monoclinic ZrO2 (P21/c), interstitial N, net spin 0 μB at charge +3 and 1 μB at charge +2 by DD-r2SCAN (remark: such values missed their lab check) → emission FWHM at 0 K for electron capture in charge state +3 0.66 eV
Co adatom at a close-packed Ta(110) step by r2SCAN+rVV10 (remark: functionals disagree on its spin; the slab's magnetism may be an artefact) → E(step foot) − E(terrace) -0.546 eV
hydroxylated bixbyite Y2O3(111), with 3.1 bridging OH per nm², reaction O-H* + Si2Cl6 → O-Si(SiCl3)Cl2* + HCl (first ligand exchange; SiCl3 = trichlorosilyl), 1.94 nm² cell by r2SCAN+rVV10 → zero-point energy correction to the adsorption energy before reaction 0.07 eV
reaction Pt(CH3)3Cp(g) + 5 chd(g) → Pt(s) + 5 C6H6(g) + CpH(g) + 3 H2(g) + 3 CH4(g), chd: 1,3-cyclohexadiene by CCSD(T) with measured sublimation enthalpies → ΔH(298 K) of reaction -4.43 eV
H interstitial close to the Ge(111)/GeO2 interface, z = 2.2 Å into a-GeO2 (z = 0 at interface 1), nearest bonded atoms 1 O at q = +1 and 1 O at q = -1 by HISS (remark: one site in one model; one charge is only metastable; the H stays a proton, with its electrons on the stack's own atoms; the same calculation in HSE06 missed its lab check) → (+1/0) charge transition level above the Ge VBM 1.05 eV
W(110)/wz-Al0.67Sc0.33N(0001)/W(110) heterostructure under short-circuit conditions, 8 cation planes thick, ordered alloy with zigzag chains of the rarer cation, bcc W strained to fit the film, abrupt single-domain model, with 2/3 N added for each outermost cation at its top interface, at the bottom electrode by LDA on r2SCAN+rVV10 geometries (remark: the same calculation in r2SCAN+rVV10 missed its lab check; an electrode reconstructed; includes any change in the interface's bonding) → change in electron Schottky barrier height on polarization reversal (P away from minus toward the electrode) -0.43 eV
Ru(C6H6)(chd) adsorbed on Ru(10-15) precovered with 1.2 chd per nm², 1.69 nm² cell, chd: 1,3-cyclohexadiene by optB88-vdW//rev-vdW-DF2 (remark: the same calculation in rev-vdW-DF2 missed its lab check on clean surfaces; an adsorbate's ring lies on the surface, and has nearly left its metal; an adsorbed state may be short-lived) → shift in adsorption energy vs. the clean surface (positive if weaker) 0.72 eV
gaseous nPrNH2, name: propylamine by G0W0@ωB97X-D3(BJ)//ωB97X-D3(BJ) → E_B of occupied level 7 (numbered from the HOMO, degenerate levels grouped) 15.5 eV, E_B of occupied level 8 (numbered from the HOMO, degenerate levels grouped) 15.5 eV, E_B of occupied level 9 (numbered from the HOMO, degenerate levels grouped) 17.2 eV, E_B of occupied level 10 (numbered from the HOMO, degenerate levels grouped) 19.8 eV